formula & case & method & remark & result \\
\hline
the reaction SiH2N(CH3)2* → SiHN(CH3)2* + H* on Si-terminated Mo3Si(110) & - & harmonic transition-state theory on optB88-vdW//rev-vdW-DF2 & the same calculation in rev-vdW-DF2 missed its lab check on barriers & log10 of the forward rate constant in s⁻¹ (200 °C) 9.2; log10 of the forward rate constant in s⁻¹ (300 °C) 10.0; log10 of the forward rate constant in s⁻¹ (400 °C) 10.5 \\
cyclo[C(CH$_{2}$CH$_{3}$)CH$_{2}$CH$_{2}$CH$_{2}$CH]* → cyclo[C(CH$_{2}$CH$_{3}$)CH$_{2}$CH$_{2}$CHCH]* + H* on Al/Ir-terminated IrAl(110) & - & harmonic transition-state theory on optB88-vdW//rev-vdW-DF2 & the same calculation in rev-vdW-DF2 missed its lab check on barriers & log10 of the forward rate constant in s⁻¹ (200 °C) 5.3; log10 of the forward rate constant in s⁻¹ (300 °C) 6.7; log10 of the forward rate constant in s⁻¹ (400 °C) 7.7; log10 of the backward rate constant in s⁻¹ (300 °C, per site at unit coverages) 4.2; log10 of the reaction probability per collision from the gas (300 °C) -1.5 \\
the reaction CH2CH2CCCHCHC* + O* → CHCH2CCCHCHC* + OH* on Ir(211) & - & harmonic transition-state theory on optB88-vdW//rev-vdW-DF2 & the same calculation in rev-vdW-DF2 missed its lab check on barriers & log10 of the forward rate constant in s⁻¹ (200 °C, per site at unit coverages) -1.2; log10 of the forward rate constant in s⁻¹ (300 °C, per site at unit coverages) 1.3; log10 of the forward rate constant in s⁻¹ (400 °C, per site at unit coverages) 3.1; log10 of the backward rate constant in s⁻¹ (300 °C, per site at unit coverages) 1.5 \\
CH$_{3}$N* → CH$_{3}$* + N* on Rh(111) & - & harmonic transition-state theory on r2SCAN+rVV10//rev-vdW-DF2 & the same calculation in rev-vdW-DF2 missed its lab check on barriers; the slab's lower magnetic state isn't used & log10 of the forward rate constant in s⁻¹ (200 °C) -3.3; log10 of the forward rate constant in s⁻¹ (300 °C) -0.4; log10 of the forward rate constant in s⁻¹ (400 °C) 1.7; log10 of the backward rate constant in s⁻¹ (300 °C, per site at unit coverages) -0.2 \\
reaction Ru(acac)3* + O* → Ru(acac)2* + CH3C(O)2CHC(CH3)O* on Ru(10-15) & acac: acetylacetonate & harmonic transition-state theory on RPBE//rev-vdW-DF2 & the saddle is only one stage's, and another may be higher; the barrier may be far too high, as the path may not begin at the reactant's lowest pose; DFT didn't follow the whole path & log10 of the forward rate constant in s⁻¹ (200 °C, per site at unit coverages) -13.2; log10 of the forward rate constant in s⁻¹ (300 °C, per site at unit coverages) -8.8; log10 of the forward rate constant in s⁻¹ (400 °C, per site at unit coverages) -5.7; log10 of the backward rate constant in s⁻¹ (300 °C, per site at unit coverages) -9.3 \\
SiBr$_{2}$CH$_{3}$(ads) → SiBrCH$_{3}$(ads) + Br(ads) on Si-terminated NbSi$_{2}$(10$\bar{1}$2) & - & harmonic transition-state theory on RPBE//rev-vdW-DF2 & no saddle, as the path falls straight to the products & log10 of the forward rate constant in s⁻¹ (200 °C) 11.0; log10 of the forward rate constant in s⁻¹ (300 °C) 11.3; log10 of the forward rate constant in s⁻¹ (400 °C) 11.5; log10 of the backward rate constant in s⁻¹ (300 °C, per site at unit coverages) 7.4 \\
H* + Ti(CH$_{3}$)Cl$_{3}$* → CH$_{4}$* + TiCl$_{3}$* on Si-terminated C54-structured TiSi$_{2}$(111) & - & harmonic transition-state theory on r2SCAN+rVV10//rev-vdW-DF2 & the same calculation in rev-vdW-DF2 missed its lab check on barriers & log10 of the forward rate constant in s⁻¹ (200 °C, per site at unit coverages) 4.3; log10 of the forward rate constant in s⁻¹ (300 °C, per site at unit coverages) 5.8; log10 of the forward rate constant in s⁻¹ (400 °C, per site at unit coverages) 7.0; log10 of the backward rate constant in s⁻¹ (300 °C, per site at unit coverages) -1.0 \\
the reaction Hf(N(CH3)2)2(NH2)* → Hf(N(CH3)2)2* + NH2* on Hf/N-terminated HfN(100) & - & harmonic transition-state theory on rev-vdW-DF2 & this method missed its lab check on barriers; the program warned about an electronic state & log10 of the forward rate constant in s⁻¹ (200 °C) 4.9; log10 of the forward rate constant in s⁻¹ (300 °C) 6.4; log10 of the forward rate constant in s⁻¹ (400 °C) 7.5; log10 of the backward rate constant in s⁻¹ (300 °C, per site at unit coverages) 8.8 \\
Al(CH$_{3}$)$_{2}$Cl* + TaBr$_{5}$* -> Al(CH$_{3}$)$_{2}$BrCl* + TaBr$_{4}$* on Al-terminated Al$_{3}$Ta (110) & - & harmonic transition-state theory on r2SCAN+rVV10//rev-vdW-DF2 & the same calculation in rev-vdW-DF2 missed its lab check on barriers; further bonds break past the saddle & log10 of the forward rate constant in s⁻¹ (200 °C, per site at unit coverages) 2.0; log10 of the forward rate constant in s⁻¹ (300 °C, per site at unit coverages) 3.8; log10 of the forward rate constant in s⁻¹ (400 °C, per site at unit coverages) 5.1; log10 of the backward rate constant in s⁻¹ (300 °C, per site at unit coverages) -2.3 \\
SiN dissociation step on Ni/Si-terminated NiSi(111) (SiN(a) → N(a) + Si(a)) & - & harmonic transition-state theory on optB88-vdW//rev-vdW-DF2 & the same calculation in rev-vdW-DF2 missed its lab check on barriers & log10 of the forward rate constant in s⁻¹ (200 °C) 4.3; log10 of the forward rate constant in s⁻¹ (300 °C) 5.8; log10 of the forward rate constant in s⁻¹ (400 °C) 6.9 \\
CH$_{3}$CH$_{2}$CH_ads → CH$_{3}$CH$_{2}$C_ads + H_ads on aluminum-terminated theta-phase CuAl$_{2}$(001) & - & harmonic transition-state theory on rev-vdW-DF2 & this method missed its lab check on barriers; the surface itself rearranges & log10 of the forward rate constant in s⁻¹ (200 °C) 0.7; log10 of the forward rate constant in s⁻¹ (300 °C) 3.0; log10 of the forward rate constant in s⁻¹ (400 °C) 4.6; log10 of the backward rate constant in s⁻¹ (300 °C, per site at unit coverages) 5.3 \\
AlH(CH$_{3}$)$_{2}$* + TiF$_{4}$* -> AlH(CH$_{3}$)$_{2}$F* + TiF$_{3}$* on Al-terminated Al$_{3}$Ti (110) & - & harmonic transition-state theory on optB88-vdW//rev-vdW-DF2 & the same calculation in rev-vdW-DF2 missed its lab check on barriers & log10 of the forward rate constant in s⁻¹ (200 °C, per site at unit coverages) 6.0; log10 of the forward rate constant in s⁻¹ (300 °C, per site at unit coverages) 7.3; log10 of the forward rate constant in s⁻¹ (400 °C, per site at unit coverages) 8.3; log10 of the backward rate constant in s⁻¹ (300 °C, per site at unit coverages) 9.2 \\